Compound, Space group, Method, Remark, Mean electron effective mass [m_e]
NaSbSe2, No. 12, r²SCAN, -, 0.19
Al3GaC3, Pm, PBEsol+D3(BJ), doubtful, 0.32
MgCd2ZnTe4, Cm, TASK, -, 0.17
PtSn2S6, No. 12, rev-vdW-DF2, -, 0.44